First-principles data

[DFT-r2SCAN] NTi in Fm-3m, No. 225, substrate-free layer, 1.06 nm thick, parallel to the (100) plane, 5-atomic-layer slab, ordered N adsorption on the top side at a coverage of 5.6 × 10¹⁴ atoms/cm² (remark: not checked against measurements; the adsorbed layer is unstable against desorbing as molecules): adsorption energy per N atom (against ½ N2, negative if bound, without zero-point energy) = 1.17 eV